{"compound": "1T-HfTe2", "space_group": "P-3m1", "method": "Meep, on r2SCAN+D4", "polarization extinction ratio (PER) of the wire grid at 193 nm [dB]": 23.4, "wire-grid polarizer transmittance at 193 nm [%]": 29}
{"compound": "SrPrCoO4", "space_group": "I4mm", "method": "Meep, on r2SCAN+U with the gap of HSE06", "polarization extinction ratio (PER) of the wire grid at 193 nm [dB]": 18.2, "wire-grid polarizer transmittance at 193 nm [%]": 35}
{"compound": "V2(SO4)3", "space_group": "P21/c", "method": "Meep, on r2SCAN+U with the gap of HSE06", "polarization extinction ratio (PER) of the wire grid at 193 nm [dB]": 6.4, "wire-grid polarizer transmittance at 193 nm [%]": 65}
{"compound": "Ho6TaO12", "space_group": "R-3", "system": "gap: own, wavelength: 193, period: 100, width: 30, height: 150", "method": "Meep, on r2SCAN with the gap of VASP's r2SCAN", "polarization extinction ratio (PER) of the wire grid at 193 nm [dB]": 18.7, "wire-grid polarizer transmittance at 193 nm [%]": 38}
{"compound": "ScRu3Al2", "space_group": "P-3m1", "method": "Meep, on r2SCAN", "polarization extinction ratio (PER) of the wire grid at 193 nm [dB]": 17.4, "wire-grid polarizer transmittance at 193 nm [%]": 30}
{"compound": "Zn3WN4", "space_group": "Pmn21", "method": "Meep, on r2SCAN with the gap of HSE06", "polarization extinction ratio (PER) of the wire grid at 193 nm [dB]": 36.6, "wire-grid polarizer transmittance at 193 nm [%]": 21}
{"compound": "In3GaAs4", "space_group": "P-43m", "method": "Meep, on r2SCAN", "polarization extinction ratio (PER) of the wire grid at 193 nm [dB]": 16.9, "wire-grid polarizer transmittance at 193 nm [%]": 35}
{"compound": "ScFe3Si2", "space_group": "Pmmn", "system": "gap: HSE06, wavelength: 193, period: 100, width: 30, height: 150", "method": "Meep, on r2SCAN", "polarization extinction ratio (PER) of the wire grid at 193 nm [dB]": 22.5, "wire-grid polarizer transmittance at 193 nm [%]": 29}